compound & symmetry & system & functional & remark & result & experiment \\
\hline
strontium telluride & - & slab model of the (110) surface, roughly 9 Å in thickness, outermost Sr sites occupied by Ba & HSE06 & - & calculated VBM–CBM gap 2.26 eV & - \\
BiSb5Te9 & Cm & nanosheet, thickness of 2 layers & PET-MAD-S 1.6+D3(BJ) (machine-learned potential) & - & cleavage energy E_cl 0.35 J/m² & - \\
Sn2S3Se & Imm2 & neutral Li interstitial, 24-atom cell, from the pure elements & PBEsol+D3(BJ) & doubtful: it includes the strain energy of another functional's geometry & defect formation energy -2.13 eV & - \\
Cd3ZnLi4P4 & P-43m & - & PBE & - & bulk elastic modulus 56 GPa & - \\
ZnCd2SeTe2 & Imm2 & (010) facet, film 4.3 angstroms in thickness & PBEsol & - & electron affinity χ 3.63 eV & - \\
ZnMg2O3 & Immm & (001) facet, film 13.5 angstroms in thickness & PBEsol & - & E_surf 2.20 J/m² & - \\
L12 Zn3Ti & - & (111) facet, film 8.9 angstroms in thickness & PBEsol & - & mean distance to the closest neighbouring atom 2.614 angstrom; slab thickness between the outermost nuclei 6.831 angstrom; min. internuclear distance 2.597 angstrom & - \\
IrCoGeSi & P21 & (100) surface, 4.6 Å film & r2SCAN & doubtful: the gap is so narrow that the bands may be crossed or inverted & calculated minimum direct energy gap 0.070 eV & - \\
Ti3ZrO8 & Cm & neutral interstitial hydrogen, supercell size: 36 atoms & PBEsol & - & calculated widest DOS gap near the Fermi level E_F 2.612 eV; calculated E_gap (HOMO-LUMO) 0.000 eV & - \\
MoWNb & Fmm2 & - & PBEsol & - & DOS near E_F (about ±0.2 eV) 0.493 states/eV per atom; mean Fermi speed 7.843 10⁵ m/s & - \\
SrBaS3 & I4_1md & - & r2SCAN & - & formation energy -1.88 eV/atom & - \\
FeMnTe2 & P-3m1 & - & PBE & - & cell parameter a 4.144 angstrom; cell parameter along the c axis 5.345 angstrom; density 7.645 g/cm^3; mean distance to the closest neighbouring atom 2.673 angstrom; min. internuclear distance 2.672 angstrom & - \\
NiCoGeSi & P2_1/m & (010) facet, film 6.5 angstroms in thickness & LDA & - & work function φ 4.65 eV & - \\
In2SeS & Cm & sheet, 1 layer & PBEsol+D3(BJ) & doubtful & electron affinity χ 4.35 eV & - \\
Zn2CdMgO4 & Amm2 & - & PBE & - & bulk elastic modulus 104 GPa & - \\
Ga2InScO6 & R3 & - & PBEsol & - & C44 75.44 GPa; Voigt-Reuss-Hill Poisson ratio ν_VRH 0.322; longitudinal wave speed c_L in a polycrystal 7.061 km s⁻¹; polycrystalline transverse sound velocity 3.615 km s⁻¹; Debye temperature Θ_D from the average sound velocity 543.4 K & - \\
wurtzite cadmium telluride & - & (10-10) facet, film 4.0 angstroms in thickness & HSE06@PBE & - & VBM depth below vacuum 5.74 eV & CdTe (F-43m): ionisation energy 5.9 eV (sum of gap and electron affinity) \\
SnSi3O8 & C2 & substitutional indium on the silicon site (site 2 of 2), site fraction 1/6 & PBE+D3 & doubtful: it includes the strain energy of another functional's geometry & substitution energy E_sub 6.57 eV & - \\
hexagonal close-packed lanthanum & - & - & r2SCAN & - & DOS near E_F (about ±0.4 eV) 1.768 states/eV per atom; maximum phonon frequency at Γ (simulation cell) 72.46 1/cm & - \\
CdPb2S2Se & P-3m1 & (10-10) facet, film 10.7 angstroms in thickness & SevenNet-0 (machine-learned potential) & - & E_surf 0.28 J/m² & - \\
PtPdCu2 & C2/m & (010) surface, 5.5 Å film & PBE & doubtful & DOS near E_F (about ±0.2 eV) 0.738 states/eV per atom & - \\
SnTiO4 & Cmmm & substitutional zirconium on the titanium site, site fraction 1/4 & PBE & doubtful: it includes the strain energy of another functional's geometry & substitution energy E_sub -1.09 eV & - \\
BeCd3S2Se2 & Cmm2 & neutral cadmium antisite on the beryllium site, 32-atom cell, chemical potentials of the pure elements & r2SCAN & - & defect formation energy 0.41 eV & - \\
Pt4GeSi & C2/m & (010) surface, 4.0 Å film & PBEsol & doubtful: it includes the strain energy of another functional's geometry & E_surf 1.82 J/m² & - \\
Cu2Sb-type manganese aluminum germanide & P4/nmm & (001) facet, film 5.8 angstroms in thickness & PBEsol & - & net magnetic moment μ 0.77 μ_B/atom & - \\
CuAu-I AlInAs2 & - & neutral arsenic interstitial, supercell size: 32 atoms & RPBE & - & maximum site-projected spin moment 0.237 μB & - \\
Hf2SrBaO6 & Cmmm & - & SevenNet-0+D3(BJ) (machine-learned potential) & - & arithmetic mean of the Voigt and Reuss shear moduli 99.04 GPa; E_VRH 248.3 GPa; maximum phonon frequency at Γ (simulation cell) 793.1 1/cm; Voigt-Reuss-Hill Poisson ratio ν_VRH 0.253; longitudinal wave speed c_L in a polycrystal 6.158 km s⁻¹; polycrystalline transverse sound velocity 3.539 km s⁻¹ & - \\
MoSTe & - & neutral tellurium antisite on the sulfur site in a sheet, 36-atom cell, chemical potentials of the pure elements & PBEsol & doubtful: it includes the strain energy of another functional's geometry & defect formation energy 0.64 eV & - \\
Pt3Ge & C2/m & (010) facet, film 11.7 angstroms in thickness & PBE & - & DOS near E_F (about ±0.2 eV) 0.660 states/eV per atom & - \\
CaCuP & P63/mmc & neutral P interstitial, 24-atom cell, from the pure elements & LAK & doubtful: it includes the strain energy of another functional's geometry & defect formation energy 2.39 eV & - \\
GaIn2P3 & P3m1 & (11-20) facet, film 4.1 angstroms in thickness & PBEsol & - & VBM depth below vacuum 5.48 eV & - \\
Ta2Nb4AsP5 & Cm & neutral As interstitial, 36-atom cell, from the pure elements & PBEsol & doubtful & defect formation energy 4.30 eV & - \\